First-principles data

Crystal, Space group, Case, Method, Result
trithallium phosphate, "P63, hexagonal", -, r²SCAN, net moment 0.00 μB/atom
Cd2Pd11Ba4, "R-3m, rhombohedral", -, r²SCAN, energy of formation -0.50 eV/atom
Sn2Zr, "Fddd, orthorhombic", -, r²SCAN, density 7.98 g/cm³; energy above competing phases -45 meV/atom; cohesive energy 4.51 eV/atom; states at Fermi level 0.34 per eV per atom
Ba2LiI5, "I4/mcm, tetragonal", (102) slab, r2SCAN+rVV10, surface energy 0.23 J/m2
Bi2TeO6, "Cmce, orthorhombic", -, r²SCAN, density 8.82 g/cm³; energy above competing phases 8 meV/atom; cohesive energy 3.91 eV/atom
Nb4N5, I4/m, (130) surface, r²SCAN, work function 3.33 eV
4H polytype of SiC containing 10^17 B dopant atoms/cm³ after growth at 1425 °C with anion share 0.8, -, -, r2SCAN, log10 of the holes per cm³ 16.69; supersaturation -0.711 eV
MgB2H2F6, "P1, triclinic", -, r²SCAN, volume 11.6 Å³/atom
HgGa2SeS3, P2, (001) surface, r2SCAN+rVV10, semilocal ionisation energy 6.85 eV; semilocal electron affinity 5.15 eV
Ir2ErSi2, "I4/mmm, tetragonal", -, r²SCAN, energy of formation -1.18 eV/atom
Ga3Nb5, "I4/mcm, tetragonal", -, r²SCAN, density 8.32 g/cm³; energy above competing phases 10 meV/atom; cohesive energy 5.50 eV/atom; states at Fermi level 0.52 per eV per atom
Cd3I2, "P-3m1, trigonal", -, r2SCAN+rVV10, net moment 0.00 μB/atom